Q: What does HSE12s give for ordered InP0.5As0.5 (P-3m1)?
A: The electronic density of states near the Fermi level (within about 0.4 eV) is 0.263 states/eV per atom.

Task: estimate the PET-OMat-S (machine-learned potential) result for IrAg2Cu2Al5 (Cm).
Answer: volume per atom 15.8 Å³ per atom

Q: What does LDA give for Au3Al (I4/mcm)?
A: The electronic density of states near the Fermi level (within about 0.4 eV) is 0.256 states/eV per atom.

Task: estimate the PBEsol+DMFT result for TiNbSi2As2 (P4mm).
Answer: maximum long-time d-shell magnetic moment in the paramagnetic phase 0.097 Bohr magnetons, maximum instantaneous local moment of a d shell 1.710 Bohr magnetons and quasi-particle mass in units of the bare band mass 1.071

Q: What does PBEsol give for Pb3ZnSTe3 (R3m)?
A: The volume per atom is 36.8 Å³ per atom.

Task: estimate the PBEsol result for Pb4SSe2Te (Cmme) (remark: doubtful).
Answer: extinction coefficient at 589 nm 3.729

Task: estimate the r²SCAN result for SrMgAl4 (P6/mmm).
Answer: E_form -0.16 eV/atom

Task: estimate the PBEsol result for MnAu4Mg3 (I4/mmm) (+2.25% equibiaxial strain in (001)).
Answer: electronic density of states near the Fermi level (within about 0.2 eV) 0.359 states/eV per atom, spin polarization ratio near the Fermi energy -17.82 %, largest local magnetic moment (spin contribution) 3.826 Bohr magnetons, strain energy 4.583 meV/atom and average in-plane normal stress (+ tensile, − compressive) 1.526 GPa